Calculated properties

We ran r2SCAN on rhombohedral BaPtGe2 in R-3m (lattice fixed to that of BaNiGe2) and found that its DOS near E_F (about ±0.2 eV) is 0.371 states/eV per atom and its mean magnitude of the group velocity on the Fermi surface is 6.898 10⁵ m/s. We ran EV93 on orthorhombic Mn5Cr in Cmmm and found that its DOS near E_F (about ±0.2 eV) is 1.482 states/eV per atom. We ran PBEsol on monoclinic RuIrAg3Al5 in Cm (lattice fixed to that of RuIrCu3Al5) and found that its DOS near E_F (about ±0.2 eV) is 0.282 states/eV per atom. When rhombohedral Li2CaAg2Bi2 in R-3m is calculated with WC, the DOS near E_F (about ±0.2 eV) is 0.156 states/eV per atom. We ran SOGGA on monoclinic LaZnSn2 in P2_1/m and found that its DOS near E_F (about ±0.2 eV) is 0.437 states/eV per atom. When orthorhombic Hf2Al in Cmcm is calculated with HSE06, the DOS near E_F (about ±0.2 eV) is 0.519 states/eV per atom, the Voigt–Reuss–Hill shear modulus is 64.16 GPa, the Hill-averaged Young's modulus is 161.7 GPa, the isotropic Poisson ratio (VRH) is 0.260, the speed of sound (longitudinal, polycrystalline) is 4.335 km/s and the v_t (polycrystal) is 2.468 km/s. We ran revTPSS on monoclinic ZrTiSe4 in P2/m and found that its DOS near E_F (about ±0.2 eV) is 0.156 states/eV per atom. When cubic trimanganese silicide (Mn3Si) in Pm-3n (under an applied pressure of 6 GPa) is calculated with HSE06 (remark: doubtful: the cell isn't fully relaxed), the DOS near E_F (about ±0.2 eV) is 0.443 states/eV per atom, the spin polarization around the Fermi energy is -17.57 % and the largest single-site spin moment (m_max) is 3.418 μ_B. Experimentally, Mn3Si (D0_3, Fm-3m) at ambient pressure has an ordered moment of 0.19 μB (for Mn, 4.2 K, B/D sites). We ran HSE06 on Nb2CoTa5 in Imm2 and found that its DOS near E_F (about ±0.2 eV) is 0.760 states/eV per atom. When rhombohedral Ga4AlN2As3 in R3m (uniaxially strained by +1% along [1-100]) is calculated with PBEsol, the DOS near E_F (about ±0.2 eV) is 0.071 states/eV per atom, the ΔE vs. the undeformed cell is 0.529 meV per atom and the σ (uniaxial, tension positive) is 0.941 GPa. We ran r2SCAN on Au5Mn2Sb in I4/mmm and found that its DOS near E_F (about ±0.2 eV) is 0.364 states/eV per atom and its largest single-site spin moment (m_max) is 4.316 μ_B. We ran r2SCAN+SOC on tetragonal WRu5Si4 in P4/mmm (remark: doubtful) and found that its DOS near E_F (about ±0.2 eV) is 0.221 states/eV per atom. We ran rSCAN on tetragonal AgPtCuAl5 in P4mm and found that its DOS near E_F (about ±0.2 eV) is 0.276 states/eV per atom. We ran mTASK on hexagonal NiRu7 in P-6m2 and found that its DOS near E_F (about ±0.2 eV) is 1.036 states/eV per atom. When InGaAl2Sb4 in P222 is calculated with PBEsol, the DOS near E_F (about ±0.2 eV) is 0.383 states/eV per atom. When rhombohedral HfTiMoS6 in R3 is calculated with HSE06, the DOS near E_F (about ±0.2 eV) is 0.235 states/eV per atom, the spin polarization around the Fermi energy is 99.97 % and the largest single-site spin moment (m_max) is 1.525 μ_B. When orthorhombic Sn4CSi3 in Amm2 ((001)-plane biaxial strain: +0.5%) is calculated with PBEsol, the DOS near E_F (about ±0.2 eV) is 0.116 states/eV per atom, the ΔE vs. the undeformed cell is 0.373 meV per atom and the mean in-plane stress (negative in compression) is 0.501 GPa. We ran MS2 on MgAuB4 in P6/mmm and found that its DOS near E_F (about ±0.2 eV) is 0.258 states/eV per atom. When rhombohedral Ru3IrGa4 in R-3m is calculated with LDA, the DOS near E_F (about ±0.2 eV) is 0.718 states/eV per atom. When tetragonal Cu3SbTe4 in I-42m ((001)-plane biaxial strain: +2%) is calculated with PBEsol, the DOS near E_F (about ±0.2 eV) is 0.374 states/eV per atom, the ΔE vs. the undeformed cell is 3.941 meV per atom and the mean in-plane stress (negative in compression) is 1.170 GPa. We ran r2SCAN+rVV10 on tetragonal TaCo5Zn4 in P4/mmm and found that its DOS near E_F (about ±0.2 eV) is 0.801 states/eV per atom, its spin polarization around the Fermi energy is -36.91 % and its largest single-site spin moment (m_max) is 1.691 μ_B. When tetragonal TaCdCu in P4/nmm is calculated with optB88-vdW, the DOS near E_F (about ±0.2 eV) is 0.573 states/eV per atom. When NiS2 in P63mc (-2.4% uniaxial strain along [11-20]) is calculated with r2SCAN-L, the DOS near E_F (about ±0.2 eV) is 0.319 states/eV per atom. We ran HSE06 on tetragonal Fe2AlS2 in I4/mmm (lattice fixed to that of Fe2TlS2) and found that its DOS near E_F (about ±0.2 eV) is 0.202 states/eV per atom. When rhombohedral Sc5SeP4 in R-3m is calculated with HSE06, the DOS near E_F (about ±0.2 eV) is 0.179 states/eV per atom. We ran HSEsol on rock-salt indium arsenide in Fm-3m (lattice fixed to that of InP) and found that its DOS near E_F (about ±0.2 eV) is 0.411 states/eV per atom, its mean magnitude of the group velocity on the Fermi surface is 9.774 10⁵ m/s, its Voigt–Reuss–Hill shear modulus is 43.71 GPa, its Hill-averaged Young's modulus is 117.5 GPa, its elastic modulus C11 is 252.7 GPa and its elastic modulus C12 is 61.34 GPa. When unstrained InAs (F-43m) is measured, the shear modulus is 28 GPa and the Young's modulus is 74 GPa. When HfFe5 in F-43m (+1% biaxial strain in the (001) plane) is calculated with LDA, the DOS near E_F (about ±0.2 eV) is 1.170 states/eV per atom, the spin polarization around the Fermi energy is -29.54 %, the largest single-site spin moment (m_max) is 2.702 μ_B, the MCA energy (positive for easy-axis anisotropy) is -0.011 meV per atom, the magnetocrystalline anisotropy energy density (positive for an easy axis) is -0.141 MJ/m³ and the orbital magnetic moment μ_L of the most magnetic species is 0.067 μ_B. When C15 TaV2 in Fd-3m is calculated with SCAN, the DOS near E_F (about ±0.2 eV) is 1.511 states/eV per atom. When tetragonal WRh4Al3 in I4/mmm is calculated with r2SCAN-L, the DOS near E_F (about ±0.2 eV) is 0.863 states/eV per atom. We ran r2SCAN on orthorhombic Fe5CoPt4 in Cmmm and found that its DOS near E_F (about ±0.2 eV) is 0.708 states/eV per atom, its spin polarization around the Fermi energy is -57.27 % and its largest single-site spin moment (m_max) is 3.169 μ_B. When Ga2Sb2Se3Te3 in P2/m is calculated with r2SCAN+D3(BJ), the DOS near E_F (about ±0.2 eV) is 0.399 states/eV per atom, the Voigt–Reuss–Hill shear modulus is 15.84 GPa, the Hill-averaged Young's modulus is 40.98 GPa and the isotropic Poisson ratio (VRH) is 0.294. When orthorhombic LaNi4Co in Cmmm is calculated with r2SCAN, the DOS near E_F (about ±0.2 eV) is 0.713 states/eV per atom, the spin polarization around the Fermi energy is -56.43 % and the largest single-site spin moment (m_max) is 1.778 μ_B.